When CH2CHCC on Cu(111) is calculated with RPBE//rev-vdW-DF2 (remark: the same calculation in rev-vdW-DF2 missed its lab check), the formation energy with CH4(g) and H2(g) as reference states is 7.05 eV.
When the Ru(NH2) + Cl⁺ dissociation channel of isolated RuCl(NH2)⁺ is calculated with ωB97M-V//ωB97X-D3(BJ) (remark: not checked against measurements), the dissociation energy D_0 is 8.50 eV.
When wurtzite ZnO with Cd on 4.17% of the cation sites (stress-free, one quasi-random Zn46Cd2O48 cell, single domain) is calculated with r2SCAN (remark: not checked against measurements), the piezoelectric constant e33 is 1.28 C m⁻², the piezoelectric constant e31 is -0.64 C m⁻², the piezoelectric constant e15 is -0.50 C m⁻² and the piezoelectric stress constant e31,f of a clamped thin film is -1.31 C m⁻².
We ran r2SCAN+rVV10 on HCHO adsorbed on bare NiSi(010), in the setting Pnma, whose b is the shortest axis (coverage 0.89 per nm², intact) (remark: not checked against measurements; the thin slab distorts; the surface is metastable, as it has a lower form) and found that its adsorbate binding energy E_b (more negative = stronger binding) is -2.75 eV.
When (0001)-oriented wurtzite GaN between shorted (111)-oriented gold electrodes (monodomain ferroelectric 8 cation layers thick, fcc Au constrained to its in-plane lattice, abrupt interfaces) is calculated with PBEsol on r2SCAN+rVV10 geometries (remark: not checked against measurements), the normal component of the electric field within the film (negative if directed against the polarisation) is -4.0 MV/cm.
We ran transition-state theory on rev-vdW-DF2//r2SCAN+rVV10 on the reaction EtOH → C2H5O* + H* (by C-H scission; EtOH = ethanol) on bare Ru(0001) (1.01 nm² cell, gas at 10 Pa) (remark: this method missed its lab check on sticking probabilities) and found that its Arrhenius activation energy of the surface reaction starting from the adsorbed state at 250 °C is 0.46 eV, its log10 of the forward rate constant from the adsorbed state (s⁻¹) at 250 °C is 7.6, its base-10 logarithm of the reverse rate coefficient in s⁻¹ at 250 °C is 5.8 and its log10 γ (γ = reaction probability per collision) at 250 °C is -1.8.
When the reaction O-H* + Ru(tmm)(CO)3 → O-Ru(CO)3(tmm·H)* (Ru(tmm)(CO)3 = tricarbonyl(trimethylenemethane)ruthenium) on hydroxylated m-ZrO2(-111) with 4.5 bridging OH/nm² (surface cell area 1.33 nm², p = 10 Pa) is calculated with transition-state theory on r2SCAN+rVV10 (remark: this method missed its lab check on sticking probabilities; a lower path may exist; with estimated vibrations), the Arrhenius activation energy of the surface reaction starting from the adsorbed state at 250 °C is 0.96 eV, the log10 of the pre-exponential factor for the reaction from the adsorbed state in s⁻¹ at 250 °C is 13.1, the log10 of the forward rate constant from the adsorbed state (s⁻¹) at 250 °C is 3.8, the base-10 logarithm of the reverse rate coefficient in s⁻¹ at 250 °C is 5.1 and the log10 of the forward turnover frequency in s⁻¹ at 250 °C, neglecting the reverse reaction is -3.0.
We ran binary-encounter-Bethe (BEB) theory on Hartree-Fock orbitals with an ωB97M-V threshold on gaseous PH(OH) (name: hydrido(hydroxo)phosphorus) (remark: not checked against measurements) and found that its maximum total electron ionization cross section σ_max is 5.62 Å² and its peak position of the electron-impact ionization cross section is 72 eV.
When zinc and zirconium co-doped AlN, hexagonal BN-like polymorph with planarity enforced, 12.5% and 12.5% of cation sites respectively (fully relaxed, single Al36Zn6Zr6N48 SQS) is calculated with r2SCAN+rVV10, the effective coordination number of Al is 4.4, the average bond length of Al is 1.948 Å, the effective coordination number of Zr is 4.7, the average bond length of Zr is 2.095 Å, the effective coordination number of Zn is 4.6 and the average bond length of Zn is 2.085 Å.
We ran scalar-relativistic r2SCAN on the In + Hg system (two neutral atoms in free space) (lowest-energy electronic solution found, vs. two non-interacting atoms) (remark: not checked against measurements) and found that its interatomic potential at 0.4 Å is 8563.3 eV, its interatomic potential at 0.45 Å is 5977.6 eV, its interatomic potential at 0.5 Å is 4318.8 eV, its interatomic potential at 0.6 Å is 2418.1 eV, its interatomic potential at 0.7 Å is 1400.0 eV and its interatomic potential at 0.8 Å is 833.2 eV.
We ran PBEsol on HSE06 geometries on the hydrogen–arsenic complex (H_{i}–As_{Si}) in quartz (SiO2) (P3221) (charge -1, spin 1/2, about C1 symmetry, nucleus: H with 1 O at 0.97 Å, part of the defect, 2.55 Å from the atom with the most spin) (remark: this charge is never the stable one) and found that its isotropic ¹H HFCC a_iso is -0.15 MHz, its ¹H anisotropic hyperfine constant b (A∥ = a + 2b) is 3.74 MHz and its atomic spin population (Voronoi partitioning) is 0.017 electrons.
When an intermediate of the gas-phase ligand exchange In(CH3)3 + Al(C2H5)3 → In(C2H5)(CH3)2 + Al(C2H5)2(CH3) (singlet, with both the old and the new bonds) is calculated with PBE0-D3(BJ)//ωB97X-D3(BJ) (remark: not checked against measurements), the H_rel (298 K, separated reactants as zero) is -65.6 kJ mol⁻¹.
When an O atom (bonded to 2 In and 2 Zn; to 1 In and 2 Zn without the defect; 3.71 Å from the defect) at interstitial H (charge -1; as a hydroxyl; nearest metals Zn at 2.6 Å, In at 2.7 Å, In at 2.7 Å, In at 2.8 Å and Zn at 3.0 Å) in amorphous mixed oxide of indium, gallium and zinc in the atomic proportions 2:1:2 is calculated with r2SCAN (remark: not checked against measurements; a learned potential made the glass; metals trap two of the electrons, and in HSE06 such forms are almost never as stable as charge +1; includes a lasting rearrangement of the glass; without the cell's charged background, about 0.2 eV higher per unit of positive charge; with the core hole its sign may differ), the initial-state O 1s core-level shift (CLS) from the mean O binding energy in the defect-free film is -0.70 eV and the initial-state ΔBE(O 1s) vs. the same atom without the defect is -0.13 eV.
We ran ωB97M-V/SMD//B3LYP-D4 with 12 explicit outer waters and a learned potential's vibrations on the aqueous conversion of [Y(C3H2O4)(H2O)5]⁺ (capped trigonal prismatic, singlet, ligand bound by 2 carboxyl O) to [Y(C3H2O4)(H2O)8]⁺ (capped square antiprismatic, singlet, ligand bound by 1 carboxyl O) (balanced by liquid water; ligand, in any protonation state: malonate) (remark: not checked against measurements; unsure by about 10 kJ/mol) and found that its standard-state Gibbs free energy change (25 °C) is 34.0 kJ mol⁻¹.
We ran B2GP-PLYP-D3(BJ)//ωB97X-D3(BJ) on the gas-phase ion-pair formation e⁻ + SnH3(SMe) → SnH2(SMe)⁺ + H⁻ + e⁻ (remark: not checked against measurements) and found that its thermochemical threshold E_th(0 K) is 9.46 eV.
We ran RPBE on rescaled rev-vdW-DF2 geometries on an interstitial P atom in the subsurface layers of the Al/Sc-terminated Al3Sc(111) slab (1.1 P nm⁻², minimum-energy subsurface site no deeper than 2.15 Å) (remark: the same calculation in rev-vdW-DF2 missed its lab check on pure metals; a host atom moved far off its site; metastable, as a structure with a displaced host atom lies over 1 eV lower) and found that its energy of absorption per P atom from PH3 gas with release of 3/2 H2 gas (negative if exothermic) is 0.56 eV and its energy referenced to phosphorus adsorbed on the surface is 1.59 eV.